{"formula": "MgLaRhGe2", "sg": "I-4m2", "xc": "optB88-vdW", "electronic density of states near the Fermi level (within about 0.4 eV) [states/eV per atom]": 0.533}
{"formula": "HfTi2Ni2Si3", "sg": "Pm", "xc": "DFT (LDA)", "electronic density of states near the Fermi level (within about 0.4 eV) [states/eV per atom]": 0.833}
{"formula": "HfZrNb2Sn2", "sg": "I4mm", "case": "(100)-oriented surface, thickness t = 6.0 Å", "xc": "DFT-PBEsol", "electronic density of states near the Fermi level (within about 0.2 eV) [states/eV per atom]": 1.299}
{"formula": "BaCa2Au2", "sg": "I4/mmm", "xc": "SevenNet-0 (machine-learned potential)", "heat of formation [eV atom⁻¹]": -0.65}
{"formula": "Sr4Au2N", "sg": "I4/mmm", "case": "(100)-oriented surface, thickness t = 5.1 Å", "xc": "DFT (r2SCAN)", "surface energy γ [J/m2]": 0.50}
{"formula": "La4GaSb", "sg": "C2/c", "case": "(100)-oriented surface, thickness t = 8.2 Å", "xc": "r2SCAN+SOC", "electronic density of states near the Fermi level (within about 0.2 eV) [states/eV per atom]": 1.303}
{"formula": "SrCa5Ag6", "sg": "P2/m", "case": "neutral vacant Ca site (VCa) (site 2 of 3), 24-atom supercell", "xc": "r2SCAN+rVV10+SOC", "electronic density of states near the Fermi level (within about 0.4 eV) [states/eV per atom]": 0.578}
{"formula": "Cd4HgSe2Te3", "sg": "R3m", "case": "(010) surface, 6.7 Å film", "xc": "SG4", "remark": "doubtful: it includes the strain energy of another functional's geometry", "surface energy γ [J/m2]": 0.24}
{"formula": "Mg3Sc4Rh", "sg": "P4/mmm", "case": "neutral Sc vacancy (13-fold site), 32-atom cell", "xc": "DFT-PBEsol", "electronic density of states near the Fermi level (within about 0.4 eV) [states/eV per atom]": 0.951, "spin polarisation in the vicinity of the Fermi level [%]": 1.75, "maximum site-projected spin moment [μ_B]": 0.080}
{"formula": "Y3Zn4Al7", "sg": "C2/m", "case": "Hg dopant on a Zn site (HgZn) (9-fold site), 1 out of 12", "xc": "DFT (LDA)", "remark": "doubtful: it includes the strain energy of another functional's geometry", "substitution energy [eV]": 0.04}
{"formula": "Ti5Ga2N3", "sg": "R-3m", "xc": "PET-OMat-S (machine-learned potential)", "VRH shear modulus G [GPa]": 104.7, "VRH-averaged elastic modulus E [GPa]": 257.6, "single-crystal elastic constant C11 [GPa]": 288.4, "single-crystal elastic constant C12 [GPa]": 79.11, "single-crystal elastic constant C13 [GPa]": 107.1, "single-crystal elastic constant C33 [GPa]": 266.8}
{"formula": "BaCu2Ga5", "sg": "Immm", "xc": "PET-OMat-S (machine-learned potential)", "VRH shear modulus G [GPa]": 34.81, "VRH-averaged elastic modulus E [GPa]": 86.43, "Voigt-Reuss-Hill Poisson ratio ν_VRH": 0.241, "longitudinal sound velocity vl (polycrystalline) [km/s]": 3.946, "transverse elastic wave velocity in the polycrystal [km/s]": 2.303, "ΘD (elastic) [K]": 283.1}
{"formula": "GeS2", "sg": "I-42d", "case": "Ni dopant on a Ge site (NiGe), 1 out of 10", "xc": "DFT (r2SCAN)", "net spin magnetisation per cell [μ_B]": 1.999, "maximum site-projected spin moment [μ_B]": 0.937}
{"formula": "Pt3NiSe8", "sg": "R-3m", "xc": "DFT (r2SCAN)", "electronic density of states near the Fermi level (within about 0.4 eV) [states/eV per atom]": 0.192}
{"formula": "TiNi2Cu", "sg": "Pmmn", "case": "(100)-oriented surface, thickness t = 6.3 Å", "xc": "AM05", "remark": "doubtful: it includes the strain energy of another functional's geometry", "surface energy γ [J/m2]": 2.34}
{"formula": "Pb3Sn2S2Te3", "sg": "Cm", "case": "(010)-oriented surface, thickness t = 6.5 Å", "xc": "HISS+SOC", "electron affinity [eV]": 4.07}
{"formula": "beta-Y2Si2O7", "xc": "hybrid DFT (HSE06)", "calculated VBM–CBM gap [eV]": 6.54}
{"formula": "CdIn2Se4", "sg": "I4_1/amd", "case": "Pb dopant on an In site (PbIn), 1 out of 8", "xc": "DFT (r2SCAN)", "lattice parameter a [angstrom]": 8.119, "c-axis length [angstrom]": 11.54, "avg. dopant–NN distance (6 neighbors) [angstrom]": 2.906, "per-atom volume change ΔV/V0 [%]": 1.568}
{"formula": "VCo3", "sg": "R-3m", "case": "(0001)-oriented surface, thickness t = 8.0 Å", "xc": "DFT (r2SCAN)", "remark": "doubtful", "electronic density of states near the Fermi level (within about 0.2 eV) [states/eV per atom]": 0.634, "spin polarisation in the vicinity of the Fermi level [%]": -78.05, "maximum site-projected spin moment [μ_B]": 1.789}
{"formula": "SrNi2Si2", "sg": "I4/mmm", "xc": "MACE-MPA-0 (machine-learned potential)", "V/N [Å3/atom]": 16.9}
{"formula": "LaCo2BP", "sg": "I4mm", "case": "Y substituting for La, 1 in 5", "xc": "PBEsol+DMFT", "maximum long-time d-shell magnetic moment in the paramagnetic phase [μ_B]": 0.113, "instantaneous d-shell moment (maximum over sites) [μ_B]": 1.404}
{"formula": "Y5Ir2Pb", "sg": "Fmmm", "case": "Ti dopant on an Y site (TiY) (3-fold site), 1 out of 20", "xc": "BEEF-vdW", "electronic density of states near the Fermi level (within about 0.4 eV) [states/eV per atom]": 0.991}
{"formula": "VPt2Pd6", "sg": "Fmmm", "case": "(100)-oriented surface, thickness t = 7.7 Å", "xc": "hybrid DFT (HSE06)", "electronic density of states near the Fermi level (within about 0.2 eV) [states/eV per atom]": 0.667}
{"formula": "ordered Hf0.5Ti0.5Se2", "sg": "Imma", "case": "(110)-oriented surface, thickness t = 5.2 Å", "xc": "DFT-PBEsol", "valence band maximum below the vacuum level [eV]": 5.56}
{"formula": "TaCo2", "sg": "Fd-3m", "case": "Re dopant on a Co site (ReCo), 1 out of 16", "xc": "DFT-PBEsol", "substitution energy [eV]": 0.33}
{"formula": "β-SeO2", "sg": "Pmc2_1", "case": "Fe dopant on a Se site (FeSe) (site 1 of 2), 6.25% Fe-doped", "xc": "rVV10", "net spin magnetisation per cell [μ_B]": 4, "maximum site-projected spin moment [μ_B]": 2.723}
{"formula": "IrPTe", "sg": "Pca21", "case": "As substituting for P, 1 in 8", "xc": "DFT (r2SCAN)", "substitution energy [eV]": 0.32}
{"formula": "Sc3CoAg2", "sg": "Cmmm", "case": "neutral vacant Ag site (VAg) (next to 6 Ag and 8 Sc), pure-element reservoirs, 36-atom supercell", "xc": "hybrid DFT (HSE06)", "remark": "doubtful: it includes the strain energy of another functional's geometry", "energy of formation [eV]": 1.47}
{"formula": "HfZr3S4Se4", "sg": "P3", "case": "As dopant on a S site (AsS) (next to 1 Hf and 2 Zr), 1 out of 12", "xc": "rVV10", "substitution energy [eV]": 2.57}
{"formula": "RbTlIn2Cl4", "sg": "P2/m", "case": "Cs dopant on a Rb site (CsRb), 1 out of 4", "xc": "DFT-PBEsol", "calculated widest gap in the density of states around EF [eV]": 1.969, "calculated energy gap between occupied and unoccupied states [eV]": 1.969}
{"formula": "Na3InP2O8", "sg": "C2/m", "case": "Ge substituting for P, 1 in 8", "xc": "GW (G₀W₀@r2SCAN)", "calculated widest gap in the density of states around EF [eV]": 3.294, "calculated energy gap between occupied and unoccupied states [eV]": 2.799}
{"formula": "Ga6As5Sb", "sg": "P3m1", "case": "Te substituting for Sb, 1 in 4", "xc": "PBEsol+D3(BJ)", "calculated energy gap between occupied and unoccupied states [eV]": 0.000}